First-principles data

Within LDA, a two-dimensional (2D) nanosheet of SnSc2Se2Te2 (remark: doubtful) is found to have an EA of 5.3 eV.
A two-dimensional (2D) nanosheet of CdZnF4 (+3.6% uniaxial strain along a shortest lattice vector, other dimensions held) was studied in PBE+SOC, where its EA equals 4.6 eV.
A two-dimensional (2D) nanosheet of Sb2SeTe2 (+2.4% biaxial strain in its plane) was studied in HSE06@PBE (remark: doubtful), where its EA equals 4.2 eV.
Within r2SCAN, a two-dimensional (2D) nanosheet of CrSBr (+2.4% uniaxial strain in its plane, at right angles to a shortest lattice vector) is found to have an EA of 5.7 eV.
Within WC, a two-dimensional (2D) nanosheet of BiVBr6 (+3% uniaxial strain along a shortest lattice vector, other dimensions held) is found to have an EA of 5.7 eV.
Within TPSS, a two-dimensional (2D) nanosheet of NiBr2 (on the lattice of NiCl2) is found to have an EA of 4.9 eV.
A two-dimensional (2D) nanosheet of Hf2TiSnS8 (+1.6% biaxial strain in its plane) was studied in PBEsol, where its EA equals 5.8 eV.
A two-dimensional (2D) nanosheet of Mo2SeS3 was studied in HSE06@PBE (remark: doubtful), where its EA equals 3.4 eV.
Within LDA, a two-dimensional (2D) nanosheet of SnPbSSe (+1.5% biaxial strain in its plane) (remark: doubtful) is found to have an EA of 3.2 eV.
A sheet of In3GaSe3S was studied in LDA (remark: doubtful), where its EA equals 4.5 eV.
A two-dimensional (2D) nanosheet of InGaSe2 (+2.25% biaxial strain in its plane) was studied in PBE0@PBE (remark: doubtful), where its EA equals 4.2 eV.
Within PBE, a two-dimensional (2D) nanosheet of InSe (+4% uniaxial strain along a shortest lattice vector, other dimensions held) is found to have an EA of 4.1 eV.
Within PBE, a two-dimensional (2D) nanosheet of HfSe2 (on the lattice of HfS2) is found to have an EA of 5.0 eV.
Within r2SCAN, a sheet of Ga2TeSe (remark: doubtful) is found to have an EA of 4.2 eV.
Within rSCAN, a two-dimensional (2D) nanosheet of ZrS2 (on the lattice of ZrSe2) is found to have an EA of 6.0 eV.
Within PBE, a two-dimensional (2D) nanosheet of GeSe (+1.5% biaxial strain in its plane) is found to have an EA of 3.5 eV.
Within PBEsol, a two-dimensional (2D) nanosheet of In3GaSe4 (remark: doubtful) is found to have an EA of 4.4 eV.
Within PBEsol, a two-dimensional (2D) nanosheet of AgCrP2Se6 (+1.2% uniaxial strain in its plane, at right angles to a shortest lattice vector) is found to have an EA of 4.5 eV.
Within PBEsol, a two-dimensional (2D) nanosheet of MgCl2 is found to have an EA of 2.2 eV.
Within PBE, a sheet of ZrSe2 is found to have an EA of 5.1 eV.
Within PBEsol, a sheet of WSSe (+2% uniaxial strain along a shortest lattice vector) is found to have an EA of 3.7 eV.
A sheet of W2SSe3 was studied in LDA (remark: doubtful), where its EA equals 4.1 eV.
Within PBEsol, a sheet of MnCl2 (remark: not the ground state) is found to have an EA of 4.6 eV.
A two-dimensional (2D) nanosheet of ZnAl2S4 was studied in revPBE, where its EA equals 3.4 eV.